Simulation summary

compound; space group; system; functional; remark; surface energy per unit area [J m⁻²]
LaCoPdSb2; P4/nmm; (110) surface, 9.0 Å film; DFT-LDA; doubtful: it includes the strain energy of another functional's geometry; 1.19
Ni5Ga2Sb; I4/mmm; (100) surface, 7.5 Å film; r2SCAN meta-GGA; -; 1.55
(100)-oriented InAlPAs surface; Pmn2₁; d_slab = 10.2 Å; WC; doubtful: it includes the strain energy of another functional's geometry; 0.74
ZrMoGe; Pnma; (010) surface, 7.1 Å film; WC; doubtful: it includes the strain energy of another functional's geometry; 2.42
(112̄0)-oriented PdNiSn₂ surface; P3̄m1; d_slab = 8.0 Å; MACE-MPA-0 (machine-learned potential); -; 0.96
(112̄0)-oriented Sc₂InS surface; R3m; d_slab = 3.5 Å; HSE06 hybrid DFT; doubtful: it includes the strain energy of another functional's geometry; 1.10
(110)-oriented Nb₄N₅ surface; I4/m; d_slab = 4.8 Å; DFT (PBEsol); -; 2.45
(101̄0)-oriented ScZr₈ surface; P6/mmm; d_slab = 22.3 Å; DFT (PBEsol); -; 1.97
(112̄0)-oriented LaYGeSe surface; R3m; d_slab = 8.4 Å; WC; doubtful: it includes the strain energy of another functional's geometry; 1.16
(101)-oriented MgTi₂Ga₂ surface; P4/mbm; d_slab = 9.2 Å; DFT (PBEsol); -; 1.90
CaSb; P63/mmc; (10-10) surface, 4.1 Å film; DFT (PBEsol); doubtful: the cells may differ in a second way, such as a distortion that only some of them made, so their differences needn't come from the stated change; 0.59
(010)-oriented Ni₃CuSn₃ surface; Cm; d_slab = 6.1 Å; DFT (PBEsol); -; 1.19
(110)-oriented WO₂ surface; Fm3̄m; d_slab = 13.8 Å; optB86b-vdW; doubtful: it includes the strain energy of another functional's geometry; 1.11
(110)-oriented TiV₂Ru surface; F4̄3m; d_slab = 8.5 Å; DFT (PBEsol); -; 2.70
NiCu2Sn4; C2/m; (010) surface, 4.1 Å film; HSE06 hybrid DFT; doubtful: it includes the strain energy of another functional's geometry; 0.83
(112̄0)-oriented Cd₂ZnS₂Te surface; P3m1; d_slab = 10.4 Å; DFT-LDA; doubtful: it includes the strain energy of another functional's geometry; 0.36
Sc2Sb; P4/nmm; (101) surface, 14.7 Å film; DFT (PBEsol); -; 1.59
(101̄0)-oriented Nb₆C₅N surface; P3̄1m; d_slab = 13.8 Å; DFT (PBEsol); -; 3.71
(001)-oriented Pt₇Ag₅ surface; C2/m; d_slab = 13.7 Å; MACE-MPA-0 (machine-learned potential); -; 1.17
(100)-oriented MnNiCu₂ surface; I4/mmm; d_slab = 7.0 Å; DFT-LDA; doubtful: it includes the strain energy of another functional's geometry; 2.39
(001)-oriented KAuI₄ surface; P2₁/c; d_slab = 6.8 Å; HISS; doubtful: it includes the strain energy of another functional's geometry; 0.06
(101̄0)-oriented MnCoGe surface; P6₃/mmc; d_slab = 3.5 Å; DFT (PBEsol); -; 2.10
tetragonal YNbO4; I41/a; (001) surface, 5.4 Å film; SCAN+rVV10; doubtful: it includes the strain energy of another functional's geometry; 1.15
(010)-oriented AgCuO₂ surface; P2₁/c; d_slab = 6.5 Å; PET-OMat-S (machine-learned potential); -; 1.04
(110)-oriented MnGa₂O₄ surface; C2/m; d_slab = 14.3 Å; DFT-LDA; "not the ground state; doubtful: it includes the strain energy of another functional's geometry"; 1.17
TiNbVIr; F-43m; (110) surface, 10.9 Å film; r2SCAN meta-GGA; -; 2.56
Sr2Bi2O2Te3; C2/m; (010) surface, 4.2 Å film; DFT (PBEsol); -; 0.40
YAsO; Imm2; (100) surface, 3.9 Å film; HSE06 hybrid DFT; doubtful: it includes the strain energy of another functional's geometry; 0.65
(112̄0)-oriented BiSF surface; P6₃mc; d_slab = 8.1 Å; r2SCAN+rVV10; -; 0.56
(101̄0)-oriented D019 Fe₃Ge surface; -; d_slab = 8.8 Å; DFT (PBEsol); -; 1.71
In3Se; R-3m; (11-20) surface, 7.8 Å film; HSE06 hybrid DFT; doubtful: it includes the strain energy of another functional's geometry; 0.30
(010)-oriented Cu₂ZnSiO₄ surface; C2/m; d_slab = 5.6 Å; r2SCAN+rVV10; -; 0.78